Calculated properties

Crystal; Case; Functional; Remark; Result
perovskite-phase SrHfO3 with Zn occupying 1 of the Hf sites and La occupying 2 of the Sr sites in 8 formula units; space group P1, fully optimized lattice, most stable atomic arrangement found; DD-PBE0 on r²SCAN+rVV10 geometries; not checked against measurements; calculated E_gap 5.58 eV
wurtzite Al0.75Sc0.25N with Ca on 4.17% of the cation sites and O on 4.17% of the anion sites; stress-free, one quasi-random Al34Sc12Ca2N46O2 cell, uniform polarization reversal through the layered hexagonal structure; HSE06 on r²SCAN+rVV10 geometries; -; calculated E_gap (at the transition state) 3.17 eV
charge-compensated Mg-doped tetragonal Hf0.75Zr0.25O2 (P42/nmc) with Mg on 3.12% of cation sites and vacancies on 1.56% of O sites; zero stress, one Hf23Zr8MgO63 special quasirandom structure (SQS); HSE06; not checked against measurements; calculated E_gap (counting any defect levels) 5.93 eV
polar orthorhombic (Pca21) ZrO2 with Ga on 12.5% of the cation sites and compensating vacancies on 3.12% of the O sites; clamped to the polar phase's (001) plane at -2% biaxial strain, in its own lowest orientation, one quasi-random Zr28Ga4O62 cell; r2SCAN; not checked against measurements; calculated E_gap (counting any defect levels) 4.27 eV